Calculated properties

PW91 predicts that a two-dimensional (2D) nanosheet of SnSeTe has a mean density of states in a window of roughly ±0.2 eV centred on E$_{F}$ of 0.720 states/eV per atom.

PET-OMat-S (machine-learned potential) predicts that Pt$_{2}$Co$_{2}$SiSn$_{3}$ [Pm] (remark: without LO-TO splitting) has a top zone-centre optical mode of 278 1/cm.

PET-OMat-S+D3(BJ) (machine-learned potential) predicts that GaVC2 [P63mc] has a mean atomic volume of 12 Å³ per atom.

HSEsol gives grattarolaite (Fe$_{3}$PO$_{7}$) (biaxial ε$_{∥}$ = -1.5%, (0001) plane) (remark: not the ground state) a magnetic moment per atom of 1.4 μ_B/atom.